Ti2SnO6 (space group No. 15) by r2SCAN+rVV10 -> cell volume per atom 11.0 Å³ per atom
Be7C2N2 (space group No. 227) by HSE06 -> calculated bandgap energy 2.31 eV
ThNI (space group No. 62) by vdW-DF-cx -> cell volume per atom 25.7 Å³ per atom
Sr7CoRh2 (space group No. 36) by r²SCAN -> net spin moment 0.00 μB/atom
Ta2ON2 (space group No. 61) by r²SCAN -> cell volume per atom 11.7 Å³ per atom
VMn4H5 (space group I4/m) by r²SCAN -> cell volume per atom 7.6 Å³ per atom
Ti6CrFe5N2 (space group No. 74) by r²SCAN -> modulus of rigidity (G) 120 GPa, Young modulus 293 GPa
KBa5Hf4OsTcO18 (space group No. 10) by r²SCAN -> modulus of rigidity (G) 106 GPa, Young modulus 264 GPa
HfSbSiSe6 (space group No. 12) by HSE06+D3 -> ΔHf -0.70 eV per atom
K2NaMnH6 (space group P-3m1) by r²SCAN -> ΔHf -0.22 eV per atom
Mn2PtO6 (space group No. 136) by r²SCAN -> ρ_calc 7.61 g/cc, E_compound − E_competing phases 6 meV atom⁻¹, cohesive energy Ec 4.78 eV per atom
Nb8Tc2O25 (space group I-4) by r²SCAN -> ρ_calc 4.64 g/cc, E_compound − E_competing phases 15 meV atom⁻¹, cohesive energy Ec 6.46 eV per atom, electronic density of states at the Fermi level N(EF) 0.16 per eV per atom
YAu3O6 (space group No. 148) by r²SCAN -> net spin moment 0.00 μB/atom
CaPtTe (space group F-43m) by r2SCAN+rVV10 -> modulus of rigidity (G) 33 GPa, Young modulus 86 GPa
SrAl3Ge2 (space group No. 166) by r²SCAN -> ΔHf -0.29 eV per atom
AuAlP2 (space group No. 138), NM calculation by r2SCAN+rVV10 -> ρ_calc 5.02 g/cc, cohesive energy Ec 3.96 eV per atom
V2CrC2 (space group No. 139) by r²SCAN -> modulus of rigidity (G) 152 GPa, Young modulus 371 GPa
Tl3LuCd4Zn6Mn2Sc2S18 (space group No. 164) by PBEsol, on the structure from r2SCAN, of the electrons alone, at long wavelengths -> index of refraction (GGA-PBEsol) 2.696, birefringence at the GGA-PBEsol level 0.024
CaMo2Al20 (space group No. 227) by r²SCAN -> K0 100 GPa
TaOs8C (space group Cmcm) by r²SCAN -> cell volume per atom 13.7 Å³ per atom
Cs4CuAlTe4 (space group I222) by the RPA on formation and cohesion (on r2SCAN's orbitals) -> RPA energy of formation ΔEf -1.07 eV per atom
K2ZnSn (space group No. 194) by r2SCAN+rVV10 -> cell volume per atom 32.6 Å³ per atom
Cu2Hg2SnSe5 (space group P21212) by r2SCAN+rVV10 -> net spin moment 0.00 μB/atom
LuCu6O8 (space group No. 200) by r2SCAN+U (remark: the magnetic order is undecided) -> net spin moment 0.00 μB/atom